{"compound": "cubic neodymium hexaboride (111)/fcc aluminum (111) junction, coincidence cell 3", "method": "r2SCAN+rVV10", "work of separation (WoS) [J/m²]": 1.95, "closest atomic contact across the interface [Å]": 2.30, "work function of the film minus that of the substrate [eV]": 0.177}